{"compound": "TaMo₂B₂", "space_group": "P4/mbm, no. 127", "system": "+1.6% biaxial strain in the (001) plane", "method": "PBEsol+DMFT", "maximum long-time d-shell magnetic moment in the paramagnetic phase [μB]": 0.095, "instantaneous d-shell moment (maximum over sites) [μB]": 1.710, "quasiparticle mass enhancement": 1.060}
{"compound": "VAu₂", "space_group": "Cmcm, no. 63", "method": "PBEsol+DMFT", "maximum long-time d-shell magnetic moment in the paramagnetic phase [μB]": 2.294, "instantaneous d-shell moment (maximum over sites) [μB]": 2.774}
{"compound": "Co4Al3Si", "space_group": "P4/mmm", "system": "at 10 GPa", "method": "PBEsol+DMFT", "maximum long-time d-shell magnetic moment in the paramagnetic phase [μB]": 0.230, "instantaneous d-shell moment (maximum over sites) [μB]": 1.307, "quasiparticle mass enhancement": 1.444}
{"compound": "BaCaTaNbO₆", "space_group": "F-43m, no. 216", "system": "+1% uniaxial strain along [001]", "method": "PBEsol+DMFT", "maximum long-time d-shell magnetic moment in the paramagnetic phase [μB]": 0.324, "instantaneous d-shell moment (maximum over sites) [μB]": 1.568, "quasiparticle mass enhancement": 1.253}